Calculated properties

compound	space group	system	theory	remark	result
Ca4Au3Sb	I4/mmm	neutral Ca-site vacancy (VCa), 32-atom cell	HSE06	-	density of states within about 0.4 eV of the Fermi level 0.318 states/eV per atom
Nb2W3Mo2	R-3m	-	r2SCAN+SOC	-	density of states within about 0.4 eV of the Fermi level 0.441 states/eV per atom
Ta8Pd	I4/mmm	-	MACE-MPA-0 (machine-learned potential)	-	volume 18.0 Å³ per atom
MgAu4Zn2Al	R-3m	Si substituting for Al, 1 in 4	r2SCAN	-	lattice constant a 4.507 Å; lattice constant c 22.09 Å; mean distance from the doped site to its 8 nearest neighbours 2.719 Å; change in volume per atom 0.282 %
V2In	I4/mmm	(110) surface, 11.2 Å film	PET-OMAD-S (machine-learned potential)	-	surface energy 1.75 J/m²
Au4Si	-	(110)-oriented film, about 8 Å thick	r2SCAN	-	work function 4.45 eV
Na2CdSTe	P3m1	(11-20) surface, 11.4 Å film	HSE06	-	electron affinity 2.75 eV
AuCu5Sn4	P1	neutral H interstitial (H_i), 30-atom cell	r2SCAN	-	density of states within about 0.4 eV of the Fermi level 0.291 states/eV per atom
NbVB	I4/mmm	(100) surface, 6.6 Å film	PBEsol	-	work function 3.94 eV
NbSi7N8O4	P1	close pair	HISS	doubtful	computed widest gap near the Fermi level 2.555 eV
Sc3Rh2Al	P4/mmm	neutral Rh-site vacancy (VRh), 24-atom cell	TASK	-	density of states within about 0.4 eV of the Fermi level 0.496 states/eV per atom
Cr15Sb	I41/amd	far pair	vdW-DF-cx	-	density of states within about 0.4 eV of the Fermi level 0.966 states/eV per atom
YAg2Al	Fm-3m	(110) surface plane, 11.9 Å film	HISS	doubtful: it includes the strain energy of another functional's geometry	surface energy 1.20 J/m²
RuCo2PtAl4	R-3m	(11-20) surface plane, 4.1 Å film	HSE06	-	computed band gap 0.00 eV
V4CoRu3	Im-3m	-	PBEsol	-	bulk modulus 259 GPa
B2PSb	R3m	As substituting for P (site 2 of 2), 1 in 18	DD-RSH-CAM	-	computed widest gap near the Fermi level 1.010 eV; computed gap between filled and empty levels 1.010 eV
YCo2Ge2	I4/mmm	(100) surface, 5.8 Å film	r2SCAN	-	surface energy 2.01 J/m²
Pb3ZnSTe3	Amm2	-	LDA	-	formation energy -0.35 eV per atom
GaTaO4	C2/m	(100) surface, 6.0 Å film	mTASK	-	computed smallest direct gap 3.406 eV
Ba3Sr2Pt	Immm	(010) surface plane, 12.3 Å film	PBEsol	-	work function 2.46 eV
Yb2CoNi3Si4	C222	-	HSEsol	-	density of states within about 0.4 eV of the Fermi level 0.396 states/eV per atom; spin polarisation near the Fermi level 16.63 %; largest spin moment on one atom 1.265 μB
In4Al4P5Sb3	Pm	-	r2SCAN	-	lattice constant a 8.407 Å; lattice constant b 4.187 Å; lattice constant c 12.50 Å
Ge5Si11	Cm	-	HSE06	-	computed widest gap near the Fermi level 1.086 eV; computed gap between filled and empty levels 1.086 eV
BaAl2S4	-	(100)-oriented film, about 8 Å thick (on the ordered crystal's own axes)	optB88-vdW	-	electron affinity 3.13 eV